compound  space group  system  theory  remark  result
MgPb3S3Se  P1  neutral magnesium vacancy, pure-element reservoirs, 32-atom supercell  AM05  doubtful: it includes the strain energy of another functional's geometry  defect formation energy 3.87 eV
BeCrS7Y3  P6_3  -  r2SCAN+rVV10  not the ground state  highest spin magnetic moment among all atomic sites 2.716 Bohr magnetons
S2Sc6SeTe3  C2/m  neutral tellurium vacancy (site 1 of 2), 36-site supercell  DFT-PBEsol  -  near-Fermi-level density of states (DOS, window half-width ≈ 0.4 eV) 0.523 states/eV per atom
Ga5Sr  P6/mmm  (11-20)-oriented surface, 6.8 Å thin film  PET-OMat-S (machine-learned potential)  -  surface energy γ 0.46 J/m²
Ge2PdZr2  C2/m  substitutional tin impurity at the germanium site (next to 1 Ge, 3 Pd and 5 Zr), substituted fraction x = 1/12  DFT-PBEsol  -  near-Fermi-level density of states (DOS, window half-width ≈ 0.4 eV) 0.509 states/eV per atom
Ta2WVS8  Pmm2  neutral F interstitial, 24-atom cell  rVV10  -  maximum atomic displacement in the host lattice 0.705 Å
Ga3Mg2Pd  P6_3/mmc  -  PET-OMat-S (machine-learned potential)  -  bulk elastic modulus 70 GPa
Pd3Pt3Ge8  P2/m  -  SG4  doubtful: it includes the strain energy of another functional's geometry  enthalpy of mixing ΔH_mix from the R-3m end members Pt3Ge4 and Pd3Ge4 -2.919 meV atom⁻¹